Simulation summary

HSE06 on r²SCAN geometries run on amorphous InGaZnO4 of low density (5.53 g/cm³), In atom (bonded to 6 O at 2.12 to 2.28 Å), defect-free, quenched sample 2 (remark: such values missed their lab check, which had only other elements; a learned potential made the glass) finished: ¹¹⁵In NQCC (C_Q) = -130 MHz